Calculated properties

The band of the bend of CH bonded to two C (mixed with the C-C stretch of CH bonded to two C; bend of CH bonded to two C and Si; the 4th highest in wavenumber of 7 such; one mode per cell) at the reacting site after the step Si-H* + CoCp2 → Si-C5H5* + CoH(C5H5) on Si(100)-(2×1), with one H on each dimer atom (1.2 nm² cell) was studied in r²SCAN+rVV10 (remark: not checked against measurements; the product may have lower forms), where its IR band intensity per simulation cell (electric field along the surface normal) equals 1.9 km/mol. Within r²SCAN+rVV10, the band of the antisymmetric C-H stretch of CH3 bonded to C (4 modes per cell) at the reacting site after the step O-SiMe3* + SiH2(NEt2)2 → O-SiH2(NEt2)* + SiMe3(NEt2) (earlier: SiMe3(NMe2) binds at O-H and loses NMe2 as HNMe2) on α-cristobalite SiO2(101) with 4.9 single silanols per nm² (1.6 nm² cell) (remark: not checked against measurements; the product may have lower forms) is found to have an IR band intensity per simulation cell (electric field along the surface normal) of 24 km/mol. The band of the symmetric Ru-F stretch of F bonded to three Ru (2 modes per cell) at the reacting site after the step WF5* → WF4* + F* (earlier: WF6 dissociates at its bond to F) on bare (0001)-oriented Ru (1.0 nm² cell) was studied in PBEsol (remark: not checked against measurements; the product may have lower forms), where its IR band intensity per simulation cell (electric field along the surface normal) equals 8.0 km/mol. The band of the bend of NH bonded to two Si (mixed with the antisymmetric Si-N stretch of NH bonded to two Si; the 2nd highest in wavenumber of 3 such; one mode per cell) at the reacting site after the step N-H* + HfI4 → N-HfI3* + HI on (0001) face of beta-Si3N4 carrying 6.0 NH2 sites and 6.0 NH sites per nm² (1.5 nm² cell) was studied in PBEsol (remark: not checked against measurements; the product may have lower forms), where its IR band intensity per simulation cell (electric field along the surface normal) equals 22 km/mol. Within PBEsol, the band of the bend of OH bonded to two Hf (mixed with the symmetric Hf-O stretch of OH bonded to two Hf; the 6th highest in wavenumber of 6 such; one mode per cell) at the reacting site after the step O-H* + TaCl5 → O-TaCl4* + HCl on hydroxylated (-111) face of monoclinic-phase HfO2 with singly coordinated OH at 2.3 nm⁻² and bridging OH at 2.3 nm⁻² (1.3 nm² cell) (remark: not checked against measurements; the product may have lower forms; less sure, as it couples to atoms that were held) is found to have an IR band intensity per simulation cell (electric field along the surface normal) of 0.0 km/mol. The band of the bend of OH bonded to two Zn (the lower in wavenumber of 2 such; one mode per cell) at the reacting site before the step O-H* + O-AlCl2* → (O)2AlCl* + HCl (earlier: AlCl3 monomer binds at O-H and loses Cl as HCl) on a-InGaZnO4 with 6.9 surface OH sites per nm² (1.2 nm² cell) was studied in PBEsol (remark: not checked against measurements; one small patch, and a learned potential made the glass; other bonds also changed, which the equation doesn't show; rough, from few k-points), where its absolute IR intensity A per cell (E ∥ surface, both directions summed) equals 95 km/mol. Within PBEsol, the band of the wag of CH2 bonded to C and S (mixed with the rock of CH3 bonded to C; one mode per cell) at the reacting site after the step EtSH → SEt* + H* (EtSH dissociates at a bond to H) on bare (110)-oriented Mo (1.1 nm² cell) (remark: not checked against measurements; the product may have lower forms) is found to have an IR band intensity per simulation cell (electric field along the surface normal) of 7.0 km/mol. The band of the symmetric N-C stretch of CH3 bonded to N (mixed with the bend of OH bonded to two Al; rock of CH3 bonded to N; one mode per cell) at the reacting site after the step O-H* + SiMe2(NMe2)2 → O-SiMe2(NMe2)* + HNMe2 on hydroxylated α-Al2O3(0001), with 15.3 bridging OH per nm² (1.4 nm² cell) was studied in rev-vdW-DF2 (remark: not checked against measurements; the product may have lower forms), where its IR band intensity per simulation cell (electric field along the surface normal) equals 22 km/mol. Within r²SCAN+rVV10, the band of the antisymmetric Si-C stretch of CH3 bonded to Si (mixed with the rock of CH3 bonded to Si; 2 modes per cell) at the reacting site after the step SiMe3(NMe2) → SiMe3* + NMe2* on bare hexagonal La2O3(0001) (1.2 nm² cell) (remark: not checked against measurements; the product may have lower forms) is found to have an IR band intensity per simulation cell (electric field along the surface normal) of 0.1 km/mol.